DFT results

| Formula | Space group | Method | Mean distance from La to its 7 nearest neighbours [Å] |
|---|---|---|---|
| SrLaAgZn | Pm, No. 6 | PBEsol | 3.219 |